## α-W(100)/monoclinic BiVO4(010) interface
r2SCAN+rVV10 results
shortest distance across: 1.93 Å
interface dipole: -1.08 eV

## NaCl-type TbAs(100)/tetragonal BaSrTi2O6(110) [perovskite (100)] interface
r2SCAN+rVV10 results
shortest distance across: 2.41 Å
interface dipole: -0.207 eV

## hexagonal Ta5N6(0001)/orthorhombic GeSe(100) interface
r2SCAN+rVV10 results
shortest distance across: 2.59 Å
interface dipole: 0.276 eV

## fcc Cu(111)/orthorhombic Ba2PdF6(111) interface, coincidence cell 2
r2SCAN+rVV10 results
shortest distance across: 2.09 Å
interface dipole: 2.12 eV

## fcc Cu(110)/monoclinic SrNb2O6(010) interface
r2SCAN+rVV10 results
shortest distance across: 1.94 Å
interface dipole: 0.912 eV

## Fm-3m TiN(100) on Fm-3m HoN(100)
r2SCAN+rVV10 results
shortest distance across: 2.43 Å
interface dipole: 0.0500 eV

## cubic Fe(100)/tetragonal BaTiO3(100) interface
r2SCAN+rVV10 results
shortest distance across: 1.90 Å
interface dipole: -1.14 eV

## hexagonal WC(10-11)/orthorhombic GeSe(100) interface
r2SCAN+rVV10 results
shortest distance across: 2.12 Å
interface dipole: 0.313 eV